First-principles data

BSE on r2SCAN gives low-temperature monoclinic bismuth orthophosphate an O K-edge XLD of 2.80 Mb and an energy of the first O K-edge peak below the conduction band minimum (BSE) of 0.3 eV. isotropic Eliashberg theory in r2SCAN predicts that trinickel diarsenide in Ibam has an isotropic Eliashberg T_c of 0.2 K. r2SCAN+rVV10 gives KAg2PS4 in I-42m an E_f of -0.59 eV atom⁻¹. r2SCAN+rVV10 predicts that Cs2GeSe3 in C2/m has a lattice thermal conductivity along the most conductive direction at 300 K (BTE, r2SCAN) of 0.64 W/m·K. r2SCAN with the gap of HSE06, with independent particles gives ordered Sc0.25Al0.75N in Cm an imaginary part of the film's refractive index at 365 nm of 0.00 and a film refractive index at 365 nm of 2.29. DFT (r2SCAN) predicts that Ba3PtSb2 in Pnma has a bulk elastic modulus of 33 GPa. DFT (r2SCAN) gives Zn2VO4 in P4122 an E_f of -2.04 eV atom⁻¹. DFT (r2SCAN) predicts that the Ba2CaSn2N2 (110) surface in P21/m has a surface energy per unit area of 0.49 J m⁻². r2SCAN with independent particles and HSE06's gap, where absorption reaches 1 per μm gives ordered Sc0.5Al0.5N in Pna21 an absorption onset (α = 1 μm⁻¹) of 4.52 eV. DFT (r2SCAN) predicts that the TaRu2 (105) surface in I4/mmm (remark: perhaps lowered by a distortion) has a surface energy per unit area of 2.40 J m⁻². r2SCAN+rVV10 predicts that the Sr2GaSbO6 (103) surface in I4/m (remark: may be polar) has a surface energy per unit area of 1.62 J m⁻². Boltzmann equation in r2SCAN predicts that Sc2TeS2 in Immm has an off-diagonal share of κ_lat at 300 K with the r2SCAN meta-GGA of 2.55 %, a max-to-min anisotropy ratio of the phonon thermal conductivity at 300 K from r²SCAN BTE calculations of 1.71, a minimum over directions of the lattice thermal conductivity κ_l at 300 K from r2SCAN Boltzmann transport of 4.41 W/m·K, a mean phonon Γ/ω (r2SCAN, 300 K) of 2.9 % and a mean κ_lat at T = 300 K obtained by solving the phonon Boltzmann equation with r2SCAN force constants of 6.15 W/m·K. r2SCAN+U gives TlFeMo2O8 in P-3 a lowest optic-mode frequency ω_opt,min of 35 1/cm. DFT (r2SCAN) predicts that HfZrP in Pnma has a G-modulus of 76 GPa and a Young modulus of 192 GPa. r2SCAN+rVV10 predicts that the Cu3InTe4 (111) surface in P-4m2 has a surface energy per unit area of 0.48 J m⁻². DFT (r2SCAN) predicts that TbWFe11 in Imm2 (remark: 4f moments left out) has a magnetic moment of 2.00 μB per atom.